{"formula": "InGaTe₂", "sg": "Pm", "case": "neutral In monovacancy (VIn) (site 3 of 3), 24-atom cell, from the pure elements", "xc": "GGA-PBEsol", "remark": "doubtful", "E_f [eV]": 0.36}